crystal; system; theory; remark; result
SiMe4 adsorbed on amorphous SiO2 with 4.1 Si-CH3 per nm²; coverage 0.69 per nm², intact; r2SCAN+rVV10 in VASP; "not checked against measurements; one small patch, and a learned potential made the glass"; E_slab+ads − E_slab − E_ads,free -0.37 eV
amorphous mixed oxide of indium, gallium and zinc in the atomic proportions 1:1:2; "Zn atom (bonded to 4 O; 2.44 Å from the defect) at interstitial H (charge -1; as a hydroxyl; nearest metals Zn at 2.4 Å, Zn at 2.4 Å, Zn at 2.5 Å, Ga at 2.8 Å and In at 3.0 Å)"; DFT (r2SCAN); "such values missed their lab check; a learned potential made the glass; it may ionize in a larger cell; metals trap two of the electrons, and in HSE06 such forms are almost never as stable as charge +1"; "⁶⁷Zn C_Q 29.6 MHz; EFG asymmetry parameter η 0.50"